Computed values

Q: What does LDA give for substitutional phosphorus on the carbon site (P(C)) (site 1 of 3) in rhombohedral TiTa3C3 in R3m (dopant: P, 16.7%)?
A: The density of states within about 0.4 eV of the Fermi energy is 0.403 states/eV per atom.

Task: estimate the PBE+D3 result for a neutral Te vacancy in In4TeSe2S in R3m (32-atom cell, from the pure elements) (remark: doubtful: it includes the strain energy of another functional's geometry).
Answer: defect formation energy 1.39 eV

Q: What does MACE-MPA-0 (machine-learned potential) give for a neutral Sn vacancy in SnSi3 in R3m (28-atom cell, Si-rich)?
A: The defect formation energy is 2.23 eV.

Task: estimate the PBEsol result for a neutral lead antisite on the selenium site (Pb(Se)) (next to 6 Sn) in cubic Sn3PbSe4 in Pm-3m (vs. pure elements, 32 atoms/cell).
Answer: defect formation energy 1.95 eV

Task: estimate the r²SCAN+rVV10 result for trigonal ordered NbS0.5Se1.5 in P3m1 (remark: doubtful).
Answer: density of states within about 0.4 eV of the Fermi energy 0.684 states/eV per atom

Q: What does PBE give for monoclinic Ti5MoIr6 in Pm?
A: The density of states within about 0.4 eV of the Fermi energy is 0.730 states/eV per atom.

Task: estimate the MACE-MPA-0 (machine-learned potential) result for tetragonal hafnia(100) (9.0 Å thick film).
Answer: surface energy γ 1.41 J/m2

Q: What does PBE give for tetragonal Rh2Cu in I4/mcm?
A: The V/N is 13.9 Å3/atom.

Task: estimate the PBE result for the (11-20) surface of HfMoN2 in P-6m2 (7.4 Å film).
Answer: vacuum work function 4.03 eV

Q: What does PBE give for MnP-type nickel monosilicide(100) in Pnma (10.4 Å thick film)?
A: The density of states within about 0.2 eV of the Fermi energy is 0.400 states/eV per atom.

Task: estimate the PBE result for L10 MnGa(110) in P4/mmm (3.8 Å thick film).
Answer: density of states within about 0.2 eV of the Fermi energy 1.012 states/eV per atom, spin polarisation of the electronic states near the Fermi level -62.44 % and largest local magnetic moment (spin contribution) 3.377 μ_B

Q: What does PBE+D3(BJ) give for rhombohedral ordered Sn0.25Ge0.75(11-20) in R3m (slab thickness 6.3 Å, H-passivated)?
A: The CBM depth below vacuum is 3.40 eV.

Q: What does PBE give for AgCuCl2 in P3m1?
A: The unit-cell edge length a is 3.938 Å, the c-axis length is 6.913 Å, the density ρ is 4.334 g/cm3, the mean distance to the closest neighbouring atom is 2.392 Å and the shortest interatomic contact is 2.311 Å.

Q: What does SevenNet-0 (machine-learned potential) give for the neutral oxygen vacancy (V(O)) (site 2 of 4) in monoclinic ordered Hf0.5Ti0.5O2 in C2/m (vs. pure elements, 36 atoms/cell)?
A: The defect formation energy is 5.40 eV.

Q: What does r²SCAN give for a neutral ruthenium antisite on the niobium site (Ru(Nb)) in tetragonal Nb2RuPt in P4/mmm (vs. pure elements, 32 atoms/cell)?
A: The defect formation energy is -0.12 eV.

Q: What does r²SCAN give for tetragonal MgMnGe(001) in P4/nmm (19.3 Å thick film) (remark: doubtful)?
A: The vacuum work function is 3.43 eV.

Q: What does PET-MAD-S 1.6 (machine-learned potential) give for the (11-20) surface of In2CTe in R3m (7.9 Å film)?
A: The surface energy γ is 0.55 J/m2.

Q: What does PBEsol give for the neutral carbon vacancy (V(C)) in rhombohedral ordered Ta0.5Nb0.5C in R-3m (supercell size: 28 atoms)?
A: The average displacement of first-nearest-neighbor atoms away from the defect site is 0.098 Å and the largest host-atom relaxation distance is 0.104 Å.

Q: What does PBE give for hexagonal BaTaS3(10-10) in P63/mmc (12.0 Å thick film) (remark: doubtful)?
A: The density of states within about 0.2 eV of the Fermi energy is 0.275 states/eV per atom.

Task: estimate the HSE06 result for an isolated sheet of monoclinic ordered Sb2Se1.5Te1.5 in C2/m (layer count 2).
Answer: CBM depth below vacuum 4.53 eV

Task: estimate the revTPSS result for substitutional phosphorus on the selenium site (P(Se)) (next to 3 Sb) in a sheet of Bi2Sb4Se6Te3 (1/12 substitution).
Answer: calculated widest gap in the density of states around EF 0.848 eV and calculated HOMO-LUMO energy gap ΔEHL 0.000 eV

Q: What does PBE give for monoclinic ordered Ge0.5Sn1.5SiN4 in Pm?
A: The CBM effective mass is 0.23 mₑ.

Task: estimate the PW91 result for huebnerite manganese tungstate(001) (10.0 Å thick film).
Answer: CBM depth below vacuum 4.44 eV

Task: estimate the PBEsol result for Cl substituting for N in TiN in I4/mmm (under -1% of biaxial strain in the (001) plane, 1 in 16).
Answer: density of states within about 0.4 eV of the Fermi energy 0.380 states/eV per atom